Calculations on Sn on Ga's site next to a vacancy of Ga in zinc-blende GaAs (F-43m) (charge 0, spin 1, about Cs symmetry, nucleus: As with 4 Ga at 2.45 to 2.48 Å, 4.1 Å from the atom with the most spin, mean of 2 alike) with r2SCAN on HSE06 geometries (remark: probably depends on the cell's size; the isotropic part lacks core polarization; in a test radical the isotropic part was over 25% off the all-electron value) yield an isotropic part of the ⁷⁵As hyperfine interaction of 9.88 MHz and a b(⁷⁵As) (anisotropic hf term, A∥ = a + 2b) of 9.26 MHz.